1T-HfS2 (P-3m1, No. 164), +1.5% biaxial strain in the (0001) plane, other dimensions held by HSE06+D3(BJ) → calculated minimum vertical band gap 2.794 eV
TaVSi2SbP (P4mm, No. 99) by HSE → N(E) within ~0.4 eV of EF 0.179 states/eV per atom, Γ-point frequency of the computational cell's topmost phonon branch 498.0 cm⁻¹, formation energy referenced to the P4mm phases of TaVSi2Sb2 and TaVSi2P2 109.4 meV per atom
Mg2AgHg3 (R-3m, No. 166) by r²SCAN → N(E) within ~0.4 eV of EF 0.304 states/eV per atom, Γ-point frequency of the computational cell's topmost phonon branch 203.1 cm⁻¹
Li2O (P42/mnm) by ωB97X → calculated minimum vertical band gap 10.00 eV